At the r²SCAN level, Ba5Al5Sn in P-6m2 shows a formation energy of -0.44 eV/atom. According to r2SCAN+rVV10, Cs3CuSi2Te2S4 in C2/c has a shear modulus of 6 GPa and a Young's modulus of 15 GPa. According to r²SCAN, the (010) face of Ti2TcPd5 in Pmmm has a surface energy of 2.09 J/m2. At the r²SCAN level, ThTi2O6 in P-31m shows a shear modulus of 70 GPa and a Young's modulus of 188 GPa. At the r²SCAN level, Ti2PbB in Cmcm shows a density of 7.65 g/cm³, an energy above competing phases of 139 meV/atom, a cohesive energy of 4.97 eV/atom and a states at Fermi level of 0.61 per eV per atom. At the r²SCAN level, Li4Ba3Cu2Ge2SiS12 in C2 shows a formation energy of -1.33 eV/atom. According to r2SCANh, TcIn7Ga24P32 in P-43m has a formation energy of -0.47 eV/atom. At the r2SCAN+rVV10 level, Nb3Si5As in C2 shows a bulk modulus of 180 GPa. According to r²SCAN, RbBa3Hf3O8ClF2 in P4/nmm has a volume of 16.0 Å³/atom. According to r²SCAN, Nb2Fe2CoSi in Cmcm has a mean energy of a set of vacancies of 2.50 eV. At the GGA-PBEsol level, PtAlSn in F-43m shows a shear modulus of 35 GPa and a Young's modulus of 97 GPa. According to r²SCAN, In2W3O12 in P2_13 has a net magnetic moment of 0.00 μB/atom. According to r²SCAN, the (001) face of CuMg14AlO16 in Pmmm (remark: may be polar) has a surface energy of 1.11 J/m2. According to r²SCAN, the (110) face of MgCdS2 in I-42d has an ionization energy of 6.61 eV. At the r²SCAN level, KBa7Sr7Gd(O2)16 in P1 shows a formation energy of -2.05 eV/atom. According to r2SCAN+rVV10, the (010) face of C3F4 in Pbcn has a surface energy of 0.19 J/m2. According to evGW0 from r2SCAN, Cu3Zn2SbO6 in C2/m has a least direct gap by evGW0 of 1.97 eV. According to r²SCAN, CsBa11La4Au24Zn8 in P6/mmm has a surface energy of the lowest termination of the easiest face of 0.44 J/m² and a work function of the lowest termination of the easiest face of 1.91 eV. Experimentally, HfCl4 (P2/c) has a density of 3.9 g/cm³ and a cohesive energy of 4.33 eV per atom (heats of formation). At the r2SCAN+rVV10 level, HfCl4 in P2/c shows a density of 3.97 g/cm³, an energy above competing phases of -508 meV/atom and a cohesive energy of 4.56 eV/atom. At the r²SCAN level, the point defect v_O^0 in Ag2BiO4 in P2/m shows a change of the net moment by a vacancy of 0.00 μB. At the HSE level, Li2Sn3O7 in P-1 shows a calculated band gap of 4.01 eV. At the r²SCAN level, Zr6Au3C4 in P63/mmc shows a formation energy of -0.84 eV/atom. According to r²SCAN, the (111) face of CrB-type NiB has an adsorption energy of whole CH4 in r2SCAN of -0.06 eV. At the GGA-PBEsol level, ZrIr in Pnma shows a bulk modulus of 191 GPa.